Computed values

[HSE06] tetragonal intermetallic Fe2AgAl3 (110) surface [P4/mmm], 8.1 Å film: calculated band gap = 0.00 eV
[HSE06] intermetallic MoCo2, (001)-oriented film, about 8 Å thick ({0001} on the underlying hexagonal axes), with Al for the outermost Co: density of states within about 0.2 eV of the Fermi level = 0.369 states/eV per atom, spin polarisation near the Fermi level = -4.06 %, largest spin moment on one atom = 1.918 μB
[HSE06] monoclinic sodium lithium magnesium telluride (NaLiMgTe2) [Cm]: hole mass (harmonic mean over directions) = 0.645 m_e, shear modulus (Hill average) = 12.59 GPa, Young's modulus (Hill average) = 32.16 GPa, Poisson's ratio (Hill average) = 0.277, longitudinal speed of sound in a polycrystal = 3.346 km/s, transverse speed of sound in a polycrystal = 1.858 km/s
[HSE06] L12 ScIr3 [Pm-3m], neutral Sc on the Ir site (Sc(Ir)), 32-atom cell: density of states within about 0.4 eV of the Fermi level = 0.692 states/eV per atom
[GGA-PBEsol] orthorhombic ordered MgTe0.5S0.5 [Cmmm]: formation energy = -1.07 eV/atom
[HSE06] orthorhombic intermetallic Nb5Ir7 [Pmm2], Fe substituting for Ir (Fe(Ir)) (site 5 of 5), 1 in 14 (remark: doubtful: the cell isn't fully relaxed): substitution energy = 0.99 eV
[r²SCAN] antiperovskite Sc3InN [Pm-3m]: density of states within about 0.4 eV of the Fermi level = 0.455 states/eV per atom
[optB88-vdW] trigonal MgTlO6I [P312], neutral Tl interstitial (Tl(i)), 27-atom cell, from the pure elements (remark: doubtful: it includes the strain energy of another functional's geometry): formation energy = 1.93 eV
[HSE06] LaNiBi [F-43m], (110) surface, 11.7 Å film: electron affinity = 3.09 eV
[HSE06] monoclinic lanthanum pyrosilicate (La2Si2O7) [C2/m]: shortest distance between two atoms = 1.622 Å
[r²SCAN] orthorhombic Ge2Si [Pmm2], Al substituting for Si (Al(Si)) (site 1 of 4), 1 in 16: lattice constant a = 3.958 Å, lattice constant b = 3.948 Å, lattice constant c = 16.83 Å, mean distance from the doped site to its 4 nearest neighbours = 2.459 Å, change in volume per atom = 0.470 %
[HSEsol] monoclinic ZrSeTe [Cm], two-dimensional crystal, 1 layer: calculated smallest direct gap = 0.267 eV
[mBEEF] tetragonal In6P2As3Sb [P-4m2], neutral In vacancy (V(In)) (site 2 of 3), 24-atom cell: calculated gap between filled and empty levels = 0.000 eV
[r2SCAN+rVV10+SOC] hexagonal BeZn2STe2 [P63mc]: hole mass (harmonic mean over directions) = 0.278 m_e
[PET-OMat-S (machine-learned potential)] triclinic Sr6Cd4GeP7 [P1], middle pair: interaction energy of the pair (negative for attraction) = 0.310 eV
[r²SCAN] B2 ScPd, Ag substituting for Pd (Ag(Pd)), 3.12% Ag: density of states within about 0.4 eV of the Fermi level = 0.652 states/eV per atom
[r²SCAN] CaMgSn6 [P4/mmm], Ta substituting for Ca, 1 in 4: substitution energy = 3.13 eV
[GGA-PBEsol] YRhZn4 [F-43m]: calculated widest gap near the Fermi level = 0.375 eV, calculated gap between filled and empty levels = 0.375 eV
[WC] monoclinic gallium orthoniobate (GaNbO4) [P2/c], (010) face, 5.6 Å film (remark: doubtful: the cells may differ in a second way, such as a distortion that only some of them made, so their differences needn't come from the stated change): calculated smallest direct gap = 3.698 eV
[PET-OMAD-S (machine-learned potential)] Pb5S4Te [Immm]: formation energy = -0.49 eV/atom
[r2SCAN+rVV10] tetragonal intermetallic Au2Cu2SnBi (100) surface [I4mm], 8.4 Å film: surface energy = 1.03 J/m2
[r²SCAN] tetragonal intermetallic MnIr4 (110) surface [I4/m], 8.5 Å film (remark: not the ground state): surface energy = 3.23 J/m2
[r²SCAN] orthorhombic intermetallic PtAu5 (010) surface [Cmmm], 6.0 Å film: work function = 5.11 eV
[HSE06] tetragonal intermetallic Zr2Ni2Au [P4/mbm], Ti substituting for Zr (Ti(Zr)), 1 in 12: density of states within about 0.4 eV of the Fermi level = 0.460 states/eV per atom